Formula  Case  Functional  Nearest-neighbor W–O distance (3 O atoms) [angstrom]  W–O bond-stretching stiffness for each of the 3 O atoms closest to W [eV/Å²]  Interatomic distance r between W and its 4th–6th closest O atoms [angstrom]  k_stretch(W–O) for the 4th–6th nearest O [eV/Å²]
alpha-gallium(III) oxide  W-on-Ga substitution (WGa), charge +3  r²SCAN  1.84  21.4  2.02  6.2